DFT results

Compound	Symmetry	Functional	Remark	Enthalpy of formation [eV atom⁻¹]
AlCuBe₂Te₄	I-42m	GAM	doubtful: it includes the strain energy of another functional's geometry	0.13
PbGe4SeTe4	I4/mmm	r2SCAN	-	-0.11
Ni₂LaMgSb₂	P-3m1	LDA	-	-0.68
SbBPAs	Pmm2	PBEsol	-	0.11
Zn₂Sn₂Se₃Te	Cm	r2SCAN	-	-0.48
Ti3Zn2Si	P4/mmm	r2SCAN	-	-0.34
Sr₂OIBr	Ima2	PBEsol	-	-2.42
KSbTe₂	R3m	r2SCAN	-	-0.61
Au₂RaCl₆	Immm	vdW-DF-cx	-	-1.09
Pb₃CaF₈	Pm-3m	r2SCAN	-	-2.99
PtGe₂	Fm-3m	MACE-MPA-0 (machine-learned potential)	-	-0.33
Ba3CaTa2O9	P-3m1	HSE06	-	-3.15
Tl₂K₂CsH₅	C2/m	r2SCAN	-	0.01
RuBe₂H₆	Fm-3m	BLYP	-	0.22
NbZr₄ScSi₄	P4/m	r2SCAN	-	-0.90
ZnLi₂GeS₄	I-42m	vdW-DF-cx	-	-0.98
Rh₂Ru₄WTa	P4/mmm	HSE06	doubtful: it includes the strain energy of another functional's geometry	-0.32
Bi₂PbIn₂	C2/m	BLYP	doubtful: it includes the strain energy of another functional's geometry	0.16
NbTi₂N₃	Immm	r2SCAN	-	-1.68
Pb₃Sn	Pm-3m	PET-OMAD-S (machine-learned potential)	-	0.00
Cs4In4PoTe3	I4mm	r2SCAN	-	-0.68
InRh₃Ca₂	R-3m	r2SCAN	-	-0.52
Pb₈Zr₃Hf	Cm	PET-OMAD-S (machine-learned potential)	-	-0.06
BaCoRhGe2	I-4m2	r2SCAN	-	-0.55
Cu₂RhMg	I4/mmm	r2SCAN	-	-0.13
Mg2Al2Se3Te2	P-3m1	r2SCAN+D3(BJ)	-	-1.04
PdAu₆	P4/mmm	PBEsol	-	0.03
InAl3As4	P3m1	r2SCAN	-	-0.55
Y2Se3	C2/m	WC	doubtful: it includes the strain energy of another functional's geometry	-1.91
Al₂Hf₄SiGe₃	Cm	PBEsol	-	-0.60
BaPdO3	P63/mmc	PBEsol	-	-1.58
Ca2BiNbO6	R-3	SCAN	doubtful: it includes the strain energy of another functional's geometry	-2.70